Calculated properties

Compound, System, Functional, Remark, Energy with respect to 0.5 rock-salt MgO + 0.5 wurtzite BeO [meV per formula unit]
a (001) superlattice of rock-salt MgO and BeO, "1 and 1 cation planes in turn, stress-free", HSE06 on r²SCAN+rVV10 geometries, not checked against measurements; the rock-salt cell is probably only metastable, 459.2